Calculated properties

Within LDA, BaMg₂AgZn (No. 107) is found to have a density of states N(E) averaged over approximately E_F ± 0.2 eV of 0.700 states/eV per atom.
V5Ni (Cmmm) was studied in r²SCAN+rVV10, where its density of states N(E) averaged over approximately E_F ± 0.2 eV equals 1.073 states/eV per atom.
TiAs (titanium monoarsenide) (No. 187) was studied in LDA (VWN), where its density of states N(E) averaged over approximately E_F ± 0.2 eV equals 1.151 states/eV per atom, its avg. Fermi velocity v_F equals 2.093 10⁵ m/s, its spin polarization ratio near the Fermi energy equals -6.27 % and its largest atomic spin magnetic moment equals 0.347 μ_B.
Y2Au2Ga (Cmmm) was studied in optPBE-vdW, where its density of states N(E) averaged over approximately E_F ± 0.2 eV equals 0.652 states/eV per atom.